1. a free-standing (101) film of 5 cation layers cut from tetragonal (P42/nmc) HfO2, indexed on a 3.6 × 3.6 × 5.2 Å cell, with 1 HCl taken up on each face per 45 Å² cell: one-shot HSE06 on r²SCAN+rVV10 orbitals and geometries (remark: not checked against measurements; the bare film is only metastable) ΔE_ads per HCl vs. the bare slab (exothermic if negative) -1.976 eV
2. vacuum-separated ZrO₂ (100) slab containing 6 cation planes and constructed from the non-centrosymmetric orthorhombic structure (space group Pca2_1), polar axis [001], F-substituted surfaces, 1 O per 26 Å² on each face exchanged for 2 F apiece: LDA on r²SCAN+rVV10 geometries (remark: not checked against measurements; the bare film is only metastable) total-energy change per oxygen atom of the bare film replaced by 2 F, with uptake of HF and release of H₂O (exothermic if negative) -2.804 eV
3. a free-standing (101) film of 8 cation layers cut from polar orthorhombic (Pca21) Hf0.5Zr0.5O2, polar axis c, Hf and Zr in alternate planes, with 1 × (Cl⁻ added on the positive face and H⁺ added on the negative face) per 37 Å² cell: PBEsol on r²SCAN+rVV10 geometries (remark: not checked against measurements; the bare film is only metastable) E(products) − E(reactants) per pair of charges put on the faces when the bare slab takes up HCl -3.341 eV